Computed values

ScRh6C2S2 [#6], ε_biax = +3% in the (100) plane, all other strains zero by PW91 → density of states within about 0.4 eV of the Fermi level 0.612 states/eV per atom